formula & space group & functional & formation enthalpy [eV per atom] \\
\hline
TiSnS2Te2 & C2 & HSE & -0.6 \\
CdGaAlSeS2Te & P1, triclinic & rVV10 & -0.7 \\